Formula & Symmetry & Functional & Remark & Result \\
\hline
trigonal Ni3In2 & P-3m1 & WC & - & density of states within about 0.2 eV of the Fermi energy 0.815 states/eV per atom \\
rhombohedral SnPb4Se5 & R-3m & DFT-HSE06 & - & ΔEf -0.57 eV/atom \\
orthorhombic AuAg4NiSn2 & Amm2 & SevenNet-0 (machine-learned potential) & without LO-TO splitting & highest Γ-point phonon frequency 156 cm⁻¹ \\
tetragonal CaCu4As2 & P4_2/mnm & PET-MAD-S 1.6 (machine-learned potential) & - & ΔEf -0.43 eV/atom \\